Calculated properties

A Zn atom (bonded to 5 O; 3.83 Å from the defect) at an O vacancy (charge 0; the missing O was bonded to 1 In, 1 Ga and 2 Zn; nearest metals In at 1.5 Å, Ga at 1.8 Å, Zn at 2.2 Å, Zn at 2.7 Å and Ga at 3.5 Å) in amorphous InGaZnO$_{4}$ cooled from the melt at 3 K/ps was studied in LAK on r2SCAN geometries (remark: such values missed their lab check; a learned potential made the glass; includes a lasting rearrangement of the glass), where its ⁶⁷Zn quadrupole coupling constant (C_Q) equals 21.5 MHz.